First-principles data

When Na2Li2TiO4 (C2/m) is calculated with LDA (remark: doubtful), the me* is 1.68 m_e.
We ran PBEsol on Cs2OsO2Cl4 (C2/m) (remark: doubtful) and found that its me* is 5.62 m_e.
We ran r2SCAN on MgZnSi2Sb4 (I-4) and found that its me* is 0.17 m_e.
When CaZn4Se5 (I-4m2) is calculated with PBEsol, the me* is 0.12 m_e.
We ran SCAN+rVV10 on ordered Cd0.8Zn0.2S0.2Se0.8 (R3m) and found that its me* is 0.10 m_e.
We ran PBEsol on Cs2TaOCl5 (I4mm) and found that its me* is 1.50 m_e.
When CsRbCdZn2O4 (Cm) is calculated with LDA, the me* is 0.30 m_e.
We ran mBEEF on Rb2Na2ThO4 (C2/m) and found that its me* is 0.63 m_e.
When Mg2CdZn3Te6 (P3m1) is calculated with mTASK, the me* is 0.20 m_e.
We ran r2SCAN on AgPbIrH6 (P3m1) and found that its me* is 0.68 m_e.
When Pb2Sn2HgS5 (Cm) is calculated with r2SCAN+rVV10, the me* is 0.29 m_e.
When Ba2ZrSnO6 (P4/mmm) is calculated with MS0, the me* is 0.32 m_e.
When Mg5SSe4 (R3m) is calculated with PBEsol, the me* is 0.20 m_e.
We ran r2SCAN on Na2CdPbO4 (I-42m) and found that its me* is 0.31 m_e.
When CaMg2As2O8 (P-3) is calculated with r2SCAN+rVV10, the me* is 0.47 m_e.
We ran AM05 on VCoSi (F-43m) and found that its me* is 0.33 m_e.